Sr₂CaGa₂ (P4/mbm, #127) / r2SCAN / nearest neighbours (Ga–Ga) 2.50 Å / nearest neighbours (Ca–Ga) 3.34 Å / nearest neighbours (Sr–Ga) 3.40 Å
MnP₂O₈ (C2/c, #15) / r²SCAN+U / nearest neighbours (O–O) 1.47 Å / nearest neighbours (P–O) 1.51 Å / nearest neighbours (Mn–O) 1.87 Å
MoNi₂Ru (I4̄m2, #119) / r2SCAN / nearest neighbours (Mo–Ni) 2.60 Å / nearest neighbours (Mo–Ru) 2.60 Å / nearest neighbours (Ni–Ni) 2.60 Å
Zr₂CoSn₂ (C2/m, #12) / r2SCAN / nearest neighbours (Co–Sn) 2.52 Å / nearest neighbours (Zr–Co) 2.75 Å
Sc2PtZn (P4/mmm) / r2SCAN / nearest neighbours (Sc–Pt) 2.85 Å / nearest neighbours (Sc–Zn) 2.85 Å
KHgTlSe (F4̄3m, #216) / r²SCAN+rVV10 / nearest neighbours (Hg–Tl) 3.35 Å / nearest neighbours (K–Se) 3.35 Å
C₄H₂N₅O₆Rb (Pc, #7) / r²SCAN+rVV10 / nearest neighbours (O–H) 1.01 Å / nearest neighbours (C–H) 1.08 Å / nearest neighbours (C–O) 1.22 Å / nearest neighbours (O–N) 1.24 Å / nearest neighbours (C–N) 1.31 Å / nearest neighbours (N–N) 1.35 Å
C₁₈H₁₈O₂S₂ (P2₁/c, #14) / r²SCAN+rVV10 / nearest neighbours (C–H) 1.08 Å / nearest neighbours (C–O) 1.22 Å / nearest neighbours (C–C) 1.39 Å / nearest neighbours (C–S) 1.78 Å
Ba2Sr2Bi2Se (I4/mmm) / r²SCAN+rVV10 / nearest neighbours (Sr–Se) 2.82 Å / nearest neighbours (Ba–Se) 3.27 Å / nearest neighbours (Ba–Bi) 3.53 Å
Mo₂Ni₆P₃ (Pmmn, #59) / r2SCAN / nearest neighbours (Ni–P) 2.16 Å / nearest neighbours (Mo–P) 2.44 Å
Li2MnHfS4 (P2/m) / r2SCAN / nearest neighbours (Hf–S) 2.53 Å / nearest neighbours (Mn–S) 2.57 Å / nearest neighbours (Li–S) 2.59 Å
NpHBr2 (P63/mmc) / r²SCAN+rVV10 / nearest neighbours (Np–H) 2.29 Å / nearest neighbours (Np–Br) 3.00 Å